Computed values

We ran r²SCAN on HSE06 geometries on a C-for-O substitution neighboring a Lu-for-Hf substitution in baddeleyite-type hafnia (charge +2, spin 1/2, on the O site with 3 Hf at a mean 2.08 Å, about C1 symmetry, nucleus: O with 4 Hf at 2.12 to 2.28 Å, 2.56 Å from the atom with the most spin) and found that its ¹⁷O quadrupole coupling constant is -1.07 MHz and its net spin within the atom's Voronoi cell is 0.021 electrons.